Compound  System  Functional  Remark  Result
amorphous In-Ga-Zn oxide (In:Ga:Zn = 3:1:2)  O atom (bonded to 2 In and 1 Zn at 2.01 to 2.14 Å), defect-free, quenched sample 7  r2SCAN meta-GGA  such values missed their lab check; a learned potential made the glass; the sign means little, as η is near 1  C_Q(¹⁷O) -3.18 MHz; asymmetry ηQ of the quadrupole coupling tensor 1
amorphous InGaZnO4 cooled from the melt at 3 K/ps  O atom (bonded to 2 Ga and 1 Zn at 1.85 to 1.94 Å), defect-free, quenched sample 1  HSE06 on r2SCAN geometries  such values missed their lab check; a learned potential made the glass  C_Q(¹⁷O) 5.64 MHz
a-InGaZnO (In:Ga:Zn = 1:3:2)  O atom (bonded to 2 Ga and 1 Zn at 1.85 to 2.01 Å), defect-free, quenched sample 5  LAK on r2SCAN geometries  such values missed their lab check; a learned potential made the glass  C_Q(¹⁷O) 3.77 MHz
a-InGaZnO (In:Ga:Zn = 2:1:1)  O atom (bonded to 2 In and 2 Zn; 3.52 Å from the defect) at an O vacancy (charge +2; the missing O was bonded to 1 In, 1 Ga and 2 Zn; nearest metals Zn at 1.9 Å, In at 2.4 Å, Zn at 2.8 Å, Ga at 2.8 Å and Ga at 3.6 Å)  r2SCAN meta-GGA  such values missed their lab check; a learned potential made the glass; includes a lasting rearrangement of the glass  C_Q(¹⁷O) 1.71 MHz; asymmetry ηQ of the quadrupole coupling tensor 0.30